First-principles data

Calculations on the band of the Si-O stretch of OH bonded to Si (mixed with the motion of the slab's own bonds; 3 modes per cell) at the reacting site after the step O-H* + HfI4 → O-HfI3* + HI on (101)-oriented alpha-cristobalite SiO2 with 4.9 Q3 Si-OH surface sites per nm² (1.6 nm² surface cell) with PBEsol (remark: such values missed their lab check in r2SCAN+rVV10; the product may have lower forms) yield an intensity-weighted average harmonic wavenumber of 954 cm⁻¹.